[r2SCAN meta-GGA] orthorhombic ZnSiN2 (Pna2_1, no. 33): Δa/a0 in percent at a ΔV/V0 of 1% = 0.34, axial strain εb (%) at a volume strain of 1% = 0.35, % change in c per 1% change in cell volume = 0.31
[r2SCAN meta-GGA] YAg2 (I4/mmm): Δa/a0 in percent at a ΔV/V0 of 1% = 0.38, % change in c per 1% change in cell volume = 0.24